Simulation summary

Q: What does DFT (r2SCAN) give for Sc3AsS2 in Immm?
A: The volume is 19 Å³/atom.

Q: What does DFT (r2SCAN) give for MgHgZn2Se4 in I-42m?
A: The volume is 25 Å³/atom.